| compound | system | method | remark | molecular adsorption energy (negative if bound) [eV] |
|---|---|---|---|---|
| clean (110) facet of W | MoCl5 adsorbed on a full inhibitor layer of (dimethylamino)trimethylsilane (bound by SiMe3(NMe2) → SiC5H14N* + ½ H2; 2.0 per nm²), less one molecule per cell,, 1.48 nm² supercell | r2SCAN+rVV10 | not checked against measurements | -7.40 |
| clean (111) facet of Cu | pentakis(dimethylamido)tantalum adsorbed, 0.88 nm² supercell | rev-vdW-DF2//r2SCAN+rVV10 | this method missed its lab check on desorption; crowded by its periodic images | -1.03 |